Computed values

- Ba2GaO3Cl (P4/nmm): r²SCAN frequency of the lowest Γ-point optical mode (negative values denote imaginary frequencies) 41.32 cm^-1, average high-frequency dielectric constant 3.889, orientationally averaged refractive index in the long-wavelength limit 1.972, Δn (ne − no) -0.075
- SnCd3SSe3 (R3m), P = 0.5 GPa: GGA-PBEsol frequency of the lowest Γ-point optical mode (negative values denote imaginary frequencies) 51.07 cm^-1
- Lu (P63/mmc), +2% (11-20) biaxial strain: PET-OMat-S (machine-learned potential) frequency of the lowest Γ-point optical mode (negative values denote imaginary frequencies) 64.58 cm^-1
- LaHg3Al (I4mm), -1% (001) biaxial strain: r²SCAN frequency of the lowest Γ-point optical mode (negative values denote imaginary frequencies) 37.66 cm^-1
- Ti3TeSe5 (P31m): rev-vdW-DF2 frequency of the lowest Γ-point optical mode (negative values denote imaginary frequencies) 94.65 cm^-1
- InSiCN (P3m1): GGA-PBEsol frequency of the lowest Γ-point optical mode (negative values denote imaginary frequencies) 156.3 cm^-1, average high-frequency dielectric constant 7.291, orientationally averaged refractive index in the long-wavelength limit 2.700
- Y2N (R-3m): r²SCAN frequency of the lowest Γ-point optical mode (negative values denote imaginary frequencies) 135.2 cm^-1, phonon-limited basal-plane resistivity at 300 K 35.52 μΩ-cm, phonon-limited resistivity along the c axis at 300 K 123.1 μΩ-cm, λe-ph 0.480, 300 K electron mean free path 3.744 nm
- Eu2O2Se (P-3m1), -3% uniaxial strain along [11-20]: GGA-PBEsol frequency of the lowest Γ-point optical mode (negative values denote imaginary frequencies) 96.88 cm^-1
- In4Al2NSbAs4 (Pm), +1.5% strain applied along the [100] axis: GGA-PBEsol frequency of the lowest Γ-point optical mode (negative values denote imaginary frequencies) 33.77 cm^-1
- AlBNP (Pmm2): GGA-PBEsol frequency of the lowest Γ-point optical mode (negative values denote imaginary frequencies) 265.0 cm^-1
- Sc2PdAu (P4/mmm): HSE frequency of the lowest Γ-point optical mode (negative values denote imaginary frequencies) 73.52 cm^-1
- Na2SnTeO6 (R3), +2% strain applied along the [0001] axis: GGA-PBEsol frequency of the lowest Γ-point optical mode (negative values denote imaginary frequencies) 134.7 cm^-1, average high-frequency dielectric constant 3.313, orientationally averaged refractive index in the long-wavelength limit 1.820, Δn (ne − no) -0.228
- Y2CBr2 (R-3m): HSE06+D3 frequency of the lowest Γ-point optical mode (negative values denote imaginary frequencies) 78.04 cm^-1
- Sn5GeSi3C3 (Cm), -1% (010) biaxial strain: GGA-PBEsol frequency of the lowest Γ-point optical mode (negative values denote imaginary frequencies) 63.66 cm^-1
- gamma-GaSe (R3m): HSE06+D3 frequency of the lowest Γ-point optical mode (negative values denote imaginary frequencies) 58.81 cm^-1
- V4W (I4/m): HSE frequency of the lowest Γ-point optical mode (negative values denote imaginary frequencies) 167.4 cm^-1
- AuFe2Zn (P4/mmm): GGA-PBEsol frequency of the lowest Γ-point optical mode (negative values denote imaginary frequencies) 123.5 cm^-1
- Mg3N2 (P63/mmc), -0.75% (0001) biaxial strain: HSE12 frequency of the lowest Γ-point optical mode (negative values denote imaginary frequencies) 143.7 cm^-1
- Cd2Hg3SSe4 (R3m): MACE-MPA-0 (machine-learned potential) frequency of the lowest Γ-point optical mode (negative values denote imaginary frequencies) 18.09 cm^-1
- CaScCu2Ga2 (P-3m1): MACE-MPA-0 (machine-learned potential) frequency of the lowest Γ-point optical mode (negative values denote imaginary frequencies) 85.64 cm^-1
- ordered Hg0.2Zn0.8S (I-4m2): HSE frequency of the lowest Γ-point optical mode (negative values denote imaginary frequencies) 33.40 cm^-1
- HfTe2 (R-3m): DFT-LDA frequency of the lowest Γ-point optical mode (negative values denote imaginary frequencies) 104.1 cm^-1
- Sr6GeO8 (Fm-3m): PET-OMat-S+D3(BJ) (machine-learned potential) frequency of the lowest Γ-point optical mode (negative values denote imaginary frequencies) 71.49 cm^-1, Tr(κL)/3 at 300 K 4.461 W/m·K, Tr(κL)/3 at 300 K with zero isotopic mass variance 4.471 W/m·K
- CeOsSi3 (I4mm): r²SCAN frequency of the lowest Γ-point optical mode (negative values denote imaginary frequencies) 108.5 cm^-1
- HfTiPdCu (P4mm): PET-OMat-S (machine-learned potential) frequency of the lowest Γ-point optical mode (negative values denote imaginary frequencies) 114.8 cm^-1
- RbAgBr2 (R-3m): r²SCAN frequency of the lowest Γ-point optical mode (negative values denote imaginary frequencies) 53.42 cm^-1, average high-frequency dielectric constant 3.376, orientationally averaged refractive index in the long-wavelength limit 1.837, Δn (ne − no) -0.084
- YZrF6 (Fm-3m), +1.5% uniaxial strain along [110]: vdW-DF-cx frequency of the lowest Γ-point optical mode (negative values denote imaginary frequencies) -56.11 cm^-1
- 3R-MoS2 (R3m), +3% uniaxial strain along [11-20]: rev-vdW-DF2 frequency of the lowest Γ-point optical mode (negative values denote imaginary frequencies) 276.1 cm^-1
- CaSbN (P21/m): GGA-PBEsol frequency of the lowest Γ-point optical mode (negative values denote imaginary frequencies) 80.64 cm^-1
- MgY3O (Pm-3m), lattice fixed to that of MgSc3O: r²SCAN frequency of the lowest Γ-point optical mode (negative values denote imaginary frequencies) 131.6 cm^-1
- Ag8Al (I4/mmm), -1.5% (110) biaxial strain: SevenNet-l3i5 (machine-learned potential) frequency of the lowest Γ-point optical mode (negative values denote imaginary frequencies) 75.57 cm^-1
- MgAg2Te2 (P-3m1): DFT-LDA frequency of the lowest Γ-point optical mode (negative values denote imaginary frequencies) 69.20 cm^-1